DFT results

Calculations on an O atom (bonded to 3 Ga; 3.15 Å from the defect) at an O vacancy (charge +2; the missing O was bonded to 2 In and 1 Ga; nearest metals In at 2.3 Å, Ga at 2.7 Å, In at 2.8 Å, Ga at 3.1 Å and Ga at 3.3 Å) in a-In–Ga–Zn–O with cation ratio In:Ga:Zn = 1:4:1 with DFT (r2SCAN) (remark: such values missed their lab check; a learned potential made the glass) yield a nuclear quadrupole coupling constant C_Q of ¹⁷O of 6.23 MHz and an asymmetry parameter η of the electric field gradient tensor of 0.07. Calculations on an O atom (neighbours Ga at 1.84 Å (which has 4 O), Ga at 1.86 Å (5 O), Ga at 1.93 Å (4 O); 2.46 Å from the defect) at an O vacancy with two H 3.9 and 4.1 Å away (charge 0; as two H on metals; the missing O was bonded to 3 Ga; the metals nearest to the vacant site are Ga at 2.1 Å, Ga at 2.1 Å, Ga at 2.8 Å, Ga at 2.9 Å and Ga at 2.9 Å) in amorphous In-Ga oxide (In:Ga = 1:5) with LAK on r2SCAN geometries (remark: such values missed their lab check; a learned potential made the glass; includes a lasting rearrangement of the glass) yield a nuclear quadrupole coupling constant C_Q of ¹⁷O of 4.65 MHz and an asymmetry parameter η of the electric field gradient tensor of 0.34. With DFT (r2SCAN), we obtain for an O atom (bonded to 1 In, 1 Ga and 1 Zn; 3.21 Å from the defect) at interstitial H (charge +1; as a hydroxyl; nearest metals Ga at 2.6 Å, In at 2.7 Å, In at 2.7 Å, Zn at 3.2 Å and Ga at 3.2 Å) in a-In–Ga–Zn–O with cation ratio In:Ga:Zn = 2:3:1 (remark: such values missed their lab check; a learned potential made the glass; includes a lasting rearrangement of the glass; the sign means little, as η is near 1) a nuclear quadrupole coupling constant C_Q of ¹⁷O of -2.28 MHz and an asymmetry parameter η of the electric field gradient tensor of 0.90. With LAK on r2SCAN geometries, we obtain for an O atom (bonded to 2 Ga and 1 Zn; 3.06 Å from the defect) at an O vacancy (charge 0; the missing O was bonded to 2 Ga and 1 Zn; nearest metals Ga at 1.5 Å, Ga at 1.6 Å, Zn at 3.3 Å, Ga at 3.3 Å and Ga at 3.5 Å) in gallium zinc oxide (amorphous, 2 Ga per 1 Zn) (remark: such values missed their lab check; a learned potential made the glass) a nuclear quadrupole coupling constant C_Q of ¹⁷O of 3.37 MHz. With HSE06 on r2SCAN geometries, we obtain for an O atom (bonded to 2 Ga and 2 Zn; 2.62 Å from the defect) at interstitial H (charge -1; as a hydroxyl; nearest metals Zn at 2.4 Å, Ga at 2.4 Å, Zn at 2.4 Å, Zn at 2.6 Å and Ga at 3.2 Å) in gallium zinc oxide (amorphous, 1 Ga per 1 Zn) (remark: such values missed their lab check; a learned potential made the glass; metals trap two of the electrons; includes a lasting rearrangement of the glass) a nuclear quadrupole coupling constant C_Q of ¹⁷O of -3.42 MHz. Calculations on an O atom (neighbours Ga at 1.82 Å (which has 4 O), Ga at 1.85 Å (4 O), In at 2.16 Å (6 O); 3.89 Å from the defect) at an O vacancy (charge +2; the missing O was bonded to 1 In and 2 Ga; nearest metals Ga at 2.1 Å, Ga at 2.2 Å, In at 2.9 Å, In at 3.3 Å and Ga at 3.4 Å) in indium gallium oxide (amorphous, 1 In per 2 Ga) with HSE06 on r2SCAN geometries (remark: such values missed their lab check; a learned potential made the glass) yield a nuclear quadrupole coupling constant C_Q of ¹⁷O of 6.18 MHz and an asymmetry parameter η of the electric field gradient tensor of 0.33.